| crystal | symmetry | theory | result |
|---|---|---|---|
| tetragonal Cr3 Ni12 Zn1 (100) surface | P4/mmm, #123 | r²SCAN | surface formation energy 2.42 J m-2 |
| orthorhombic Cu1 Na2 P1 | Cmcm, #63 | r2SCAN+rVV10 | compression modulus 39 GPa |
| CdNi4O8 | R-3m | r²SCAN | magnetic moment per atom 0.00 μ_B/atom |
| Ba15SrTe8O40 | P1 | r2SCANh | magnetic moment per atom 0.00 μ_B/atom |
| hexagonal In1 N1 Sc2 | P6<sub>3</sub>/mmc, #194 | r²SCAN | cell volume per atom 17.1 Å³ per atom |
| tetragonal Nb4 Ru1 Ta4 (631) surface | I4/mmm, #139 | r²SCAN | electron work function 3.83 eV |
| trigonal Al1 C1 Ta1 Ti1 | P-3m1, #164 | r²SCAN | compression modulus 176 GPa |
| tetragonal Bi1 Ca1 Na1 | P4/nmm, #129 | r2SCAN+rVV10 | formation enthalpy -0.71 eV per atom |